Fe3In (Pm-3n), on the lattice of Fe3Cd; r²SCAN; average distance from each atom to its closest neighbor: 2.485 Å; average of the 12 shortest interatomic distances from the In site: 2.699 Å
VCo (No. 221), +1% strain along the [110] axis, no transverse cell relaxation; LDA; N(E) within ~0.2 eV of E$_{F}$: 1.514 states/eV per atom; average band velocity magnitude at E$_{F}$: 2.318 10⁵ m/s; spin polarisation near the Fermi level: 28.87 %; maximum local spin moment: 0.997 μB; spin-orbit-induced magnetic anisotropy energy (positive for an easy axis): 0.000 meV per atom; MCA energy density (+ easy axis, − easy plane): 0.002 MJ/m³
boron subarsenide (B$_{6}$As); GGA-PBEsol (remark: doubtful); effective mass of electrons: 0.34 m₀
GeAs2Te4 (R-3m), +1% biaxial strain in the (0001) plane; HLE17; calculated E$_{gap}$: 0.42 eV
C$_{24}$H$_{12}$Cl$_{6}$ (No. 2); r2SCAN+D3(BJ) (remark: doubtful: the cell isn't fully relaxed); formation energy: 0.01 eV atom⁻¹
W$_{2}$TiHfSi$_{4}$ (No. 47); r2SCAN+SOC; N(E) within ~0.2 eV of E$_{F}$: 0.492 states/eV per atom
Sc$_{4}$Sb$_{3}$Se (No. 65); r²SCAN; lattice parameter along the a axis: 8.207 Å; b: 11.58 Å; unit cell dimension c: 4.091 Å; D$_{calc}$: 5.332 g/cm3; average distance from each atom to its closest neighbor: 2.876 Å
W$_{3}$Ta (No. 71), (100) biaxial strain, ε = +1.5%; EV93; N(E) within ~0.2 eV of E$_{F}$: 0.386 states/eV per atom; average band velocity magnitude at E$_{F}$: 7.084 10⁵ m/s
Co3Pd (P63/mmc), spins alternating (0001) planes; GGA-PBEsol; calculated E$_{gap}$: 0.00 eV
MoTaCN (No. 156), P3m1 ordered phase, 19% dissimilar pairs; r²SCAN; volume per atom: 10.7 Å^3/atom
In2ZrCl6 (P-31m), at 1.5 GPa; HSE06; calculated lowest direct bandgap: 2.614 eV
Pd$_{4}$Co$_{4}$Mn (No. 139); GGA-PBEsol; volume per atom: 12.8 Å^3/atom
SnVHfS$_{6}$ (No. 156), spins antiparallel between neighbouring (10$\bar{1}$0) planes; r2SCAN+D3(BJ); calculated E$_{gap}$: 0.00 eV
Au$_{2}$Ag$_{9}$Mn (No. 123); GGA-PBEsol; formation energy: 0.04 eV atom⁻¹
Sn$_{2}$V$_{3}$TiGe$_{2}$ (No. 156); GGA-PBEsol; magnetization M: 0.02 μ_B/atom
WPtNi2Al4 (R3m), +2.25% uniaxial strain along [11-20]; LDA; N(E) within ~0.2 eV of E$_{F}$: 0.564 states/eV per atom